Computed values

formula, space group, case, functional, remark, result, experiment
Ga₅MoSc₂, I4mm, "Y-on-Sc substitution, 1 out of 8", PET-MAD-S 1.6 (machine-learned potential), -, substitution energy E_sub 0.20 eV, -
AuMoV₂, P4/mmm, "Zn-on-Au substitution, 1 out of 8", r2SCAN+D3(BJ)-ATM, -, electronic density of states near the Fermi level (within about 0.4 eV) 1.000 states/eV per atom, -
NiZnMg₂O₄, Pm, -, GGA-PBEsol, -, electronic density of states near the Fermi level (within about 0.4 eV) 0.285 states/eV per atom; spin polarization ratio near the Fermi energy -96.78 %; largest local magnetic moment (spin contribution) 1.490 μ_B, -
Ru₂SrP₂, I4/mmm, -, r2SCAN-L, -, electronic density of states near the Fermi level (within about 0.4 eV) 0.344 states/eV per atom, -
NiCo₅B₂, Pmn2₁, "P-on-B substitution (site 2 of 2), 1 out of 8", r²SCAN, doubtful, substitution energy E_sub -0.09 eV, -
CoCaF₄ (001), I4₁/a, slab thickness = 5.5 Å, HSEsol, -, electron affinity χ 2.30 eV, -
CoMoSi (110), F4̄3m, slab thickness = 5.8 Å, GGA-PBEsol, -, mean nearest-neighbor separation 2.306 Å; height difference between the highest and lowest nuclei in the film 4.018 Å; min. internuclear distance 2.236 Å, -
GaTa₅Si₂, I4/mcm, "neutral Ta vacancy (4-fold site), 32-atom host supercell, chemical potentials taken from the elemental phases", DFT-LDA, doubtful: it includes the strain energy of another functional's geometry, E_form 3.72 eV, -
Mo₂Se₃Te, R3m, "neutral Te vacancy, 24 atoms per supercell", r2SCAN+rVV10, -, average outward relaxation of the first-neighbor shell around the defect -0.078 Å; max. displacement of host atoms 0.097 Å, -
V₆HfP₄, P6̄m2, "neutral P vacancy (6-fold site), 33 atoms per supercell", HSE12s, -, electronic density of states near the Fermi level (within about 0.4 eV) 0.549 states/eV per atom, -
orthorhombic PtSi, Pnma, -, HSE, -, calculated band-gap energy 0.00 eV, "band gap 0 eV (B31, a metal, no gap)"
Ca3Mg3In2Ga, -, "(10-10) film, about 14 Å thick (on the ordered crystal's own axes), with Li for the outermost Ca", HISS, -, calculated band-gap energy 0.00 eV, -
TeI₄, P1̄, "neutral I vacancy (site 4 of 4), 30 atoms per supercell", r2SCAN+D3(BJ), -, total magnetization of the cell 1 μ_B; largest local magnetic moment (spin contribution) 0.305 μ_B, -
Sn₂NbZrS₈, Pm, "In-on-Sn substitution (site 2 of 2), 1 out of 8", rVV10, -, electronic density of states near the Fermi level (within about 0.4 eV) 0.215 states/eV per atom, -
InZnCsP₂ (010), C2/m, slab thickness = 4.2 Å, r²SCAN, -, ionization potential (IP) 4.03 eV, -
MoNb₂ (001), I4/mmm, slab thickness = 14.6 Å, HSE, -, calculated band-gap energy 0.00 eV, -